Simulation summary

GGA-PBEsol run on Al3 Ir1 La1, (100)-oriented film, ca. 9 Å thick, outermost aluminum exchanged for germanium finished: mean distance to the closest neighbouring atom = 2.590 Å, height difference Δz between the highest and lowest atoms = 6.667 Å, dNN between a substituted site and the rest of the film = 2.457 Å
r²SCAN run on CaZnP (space group C2/m), (110) surface, 14.9 Å film finished: mean distance to the closest neighbouring atom = 2.576 Å, film thickness measured between the outermost atomic centers = 13.90 Å, closest atom–atom distance = 2.336 Å
HSE run on Mg2C3 (space group C2/m), (100) surface, 18.6 Å film finished: mean distance to the closest neighbouring atom = 1.687 Å, film thickness measured between the outermost atomic centers = 18.30 Å, closest atom–atom distance = 1.315 Å
r²SCAN run on Au6 Cu5 Ni1 (space group Immm, No. 71), (001) surface, d_slab = 11.9 Å finished: mean distance to the closest neighbouring atom = 2.640 Å, film thickness measured between the outermost atomic centers = 10.13 Å, closest atom–atom distance = 2.609 Å
r²SCAN run on Pt1 Te1 Y2 (space group R-3m, No. 166), (11-20) surface, d_slab = 8.2 Å finished: mean distance to the closest neighbouring atom = 2.810 Å, film thickness measured between the outermost atomic centers = 6.743 Å, closest atom–atom distance = 2.687 Å
GGA-PBEsol run on Sn4GeTe5 (space group R-3m), (11-20) surface, 4.4 Å film finished: mean distance to the closest neighbouring atom = 2.886 Å, film thickness measured between the outermost atomic centers = 2.341 Å, closest atom–atom distance = 2.758 Å
r²SCAN run on Ni2 Si2 Zr1 (space group P4/nmm, No. 129), (100) surface, d_slab = 7.6 Å finished: mean distance to the closest neighbouring atom = 2.346 Å, film thickness measured between the outermost atomic centers = 6.095 Å, closest atom–atom distance = 2.210 Å
HSE06+D3 run on ordered PtS0.75Se1.25 (space group Cm, No. 8), two-dimensional (2D) nanosheet, 2L finished: mean distance to the closest neighbouring atom = 2.429 Å, height difference Δz between the highest and lowest atoms = 8.084 Å, average layer-to-layer distance = 5.363 Å
GGA-PBEsol run on Ce1 Pb1 Rh1 (space group P-62m, No. 189), (10-10) surface, d_slab = 13.1 Å finished: mean distance to the closest neighbouring atom = 2.816 Å, film thickness measured between the outermost atomic centers = 11.40 Å, closest atom–atom distance = 2.724 Å
r²SCAN run on Ca2Pd2Ge (space group C2/c), (100) surface, 9.4 Å film finished: mean distance to the closest neighbouring atom = 2.683 Å, film thickness measured between the outermost atomic centers = 7.889 Å, closest atom–atom distance = 2.480 Å
HSE06+D3 run on HfS2 (space group R-3m), sheet, 4 layers finished: mean distance to the closest neighbouring atom = 2.533 Å, height difference Δz between the highest and lowest atoms = 21.30 Å, average layer-to-layer distance = 6.145 Å
r²SCAN run on CuZnTe2 (space group P3m1), (11-20) surface, 6.2 Å film finished: mean distance to the closest neighbouring atom = 2.534 Å, film thickness measured between the outermost atomic centers = 4.662 Å, closest atom–atom distance = 2.503 Å